Calculated properties

At the rev-vdW-DF2 level, the band of the symmetric Ru-C stretch of CH bonded to two C and Ru (one mode per cell) at the reacting site after the step RuCp2 → C10H9Ru* + H* (RuCp2 dissociates at a C-H bond of a ring) on Ir(111), with a quarter layer of O in fcc hollows (2×2) (slab model with a cell area of 1.0 nm²) (remark: not checked against measurements; the product may have lower forms) shows a per-cell infrared absorption intensity for light polarized normal to the surface of 0.0 km/mol.
At the r2SCAN+rVV10 level, the band of the O-H stretch of OH bonded to La (2 modes per cell) at the reacting site before the step La-O-H* + Hf(NMe2)4 → La-O-Hf(NMe2)3* + HNMe2 (earlier: LaCp3 binds at O-H and loses Cp as CpH, then H2O replaces the grafted group's Cp with OH, releasing CpH (twice)) on Q³ α-cristobalite SiO2(101) surface (4.9 SiOH nm⁻²) (slab model with a cell area of 1.6 nm²) (remark: not checked against measurements; other bonds also changed, which the equation doesn't show) shows a per-cell infrared absorption intensity for light polarized normal to the surface of 46 km/mol.
At the PBEsol level, the band of the Ge-H stretch of GeH bonded to three Si (one mode per cell) at the reacting site after the step H2O(g) → OH* + H* (at the two atoms of one dimer (bare Si and bare Ge)) on pristine Si(001)(2×1) (slab model with a cell area of 2.4 nm²) (remark: not checked against measurements; the product may have lower forms; rough, from few k-points) shows an in-plane IR intensity per cell (x + y) of 65 km/mol.
At the PBEsol level, the band of the bend of OH bonded to three Hf (mixed with the twist of NH2 bonded to two Hf; the lower in wavenumber of 2 such; one mode per cell) at the reacting site after the step N-H* + HfCl4 → N-HfCl3* + HCl on aminated monoclinic HfO2(001), with 3.8 bridging NH2 and 3.8 bridging OH per nm² (1.1 nm² cell) (remark: not checked against measurements; the product may have lower forms; rough, from few k-points) shows an in-plane IR intensity per cell (x + y) of 20 km/mol.